RPBE gives diffusion of the pair of substitutional Ta and a vacancy on Al sites along the (211) twin boundary in θ-CuAl2 (remark: not checked against measurements) an E_seg relative to the same defect in bulk CuAl2 (negative = bound) of -0.45 eV.